Computed values

Task: estimate the PBE result for ditantalum pentoxide (Ta2O5) (Pbam, no. 55) (remark: doubtful: it includes the strain energy of another functional's geometry).
Answer: relative energy E_rel (reference: I4/mmm structure) -54.63 meV/atom